Calculated properties

## Mo3N4 (space group #162)
r2SCAN results
D_calc: 7.61 g/cc
E_coh: 5.69 eV atom⁻¹
density of states at the Fermi level: 0.22 per eV per atom

## Si2BAs (space group #21)
r2SCAN results
D_calc: 3.63 g/cc
decomposition energy ΔEd (compound minus competing phases): 31 meV per atom
density of states at the Fermi level: 0.02 per eV per atom

## Ba3NiPd5 (space group #8)
r2SCAN results
D_calc: 8.84 g/cc
decomposition energy ΔEd (compound minus competing phases): 57 meV per atom
E_coh: 3.97 eV atom⁻¹
density of states at the Fermi level: 0.17 per eV per atom

## BaIn2BiSb (space group #10)
r2SCAN+rVV10 results
D_calc: 6.43 g/cc
E_coh: 3.16 eV atom⁻¹

## MgTaO (space group #164)
r2SCAN results
D_calc: 9.34 g/cc
decomposition energy ΔEd (compound minus competing phases): 568 meV per atom
E_coh: 5.59 eV atom⁻¹
density of states at the Fermi level: 0.30 per eV per atom

## HfNbCu2 (space group R3m)
r2SCAN results
D_calc: 10.69 g/cc
decomposition energy ΔEd (compound minus competing phases): 61 meV per atom
E_coh: 5.22 eV atom⁻¹
density of states at the Fermi level: 0.83 per eV per atom

## Sn2WO7 (space group #1)
r2SCAN+rVV10 results
D_calc: 7.41 g/cc
decomposition energy ΔEd (compound minus competing phases): 28 meV per atom
E_coh: 5.60 eV atom⁻¹

## SrAg3GaSe4 (space group P1)
r2SCAN results
D_calc: 5.80 g/cc
decomposition energy ΔEd (compound minus competing phases): 63 meV per atom
E_coh: 3.35 eV atom⁻¹

## Ir5Bi (space group #129)
r2SCAN results
D_calc: 18.40 g/cc
decomposition energy ΔEd (compound minus competing phases): 55 meV per atom
E_coh: 6.28 eV atom⁻¹
density of states at the Fermi level: 0.82 per eV per atom

## Li2Ba2O3 (space group #139)
r2SCAN results
D_calc: 4.63 g/cc
decomposition energy ΔEd (compound minus competing phases): 204 meV per atom
E_coh: 4.47 eV atom⁻¹

## KBaMnFeVO5(PO4) (space group #12)
r2SCAN+U results
D_calc: 3.76 g/cc

## NiFe2Cl6 (space group #5)
r2SCAN+U+rVV10 results
D_calc: 3.35 g/cc
decomposition energy ΔEd (compound minus competing phases): 2 meV per atom

## BiMoS3 (space group #143), no spin
r2SCAN+rVV10 results
D_calc: 5.69 g/cc
E_coh: 4.24 eV atom⁻¹
density of states at the Fermi level: 0.095 per eV per atom

## YFeBe (space group #62)
r2SCAN results
D_calc: 4.96 g/cc
E_coh: 4.12 eV atom⁻¹
density of states at the Fermi level: 0.687 per eV per atom

## YSnVS5 (space group #4)
r2SCAN+rVV10 results
D_calc: 3.94 g/cc
decomposition energy ΔEd (compound minus competing phases): 94 meV per atom
E_coh: 4.77 eV atom⁻¹

## RuIrSe4 (space group P21/c)
r2SCAN+rVV10 results
D_calc: 9.46 g/cc
decomposition energy ΔEd (compound minus competing phases): 57 meV per atom
E_coh: 4.61 eV atom⁻¹
density of states at the Fermi level: 0.68 per eV per atom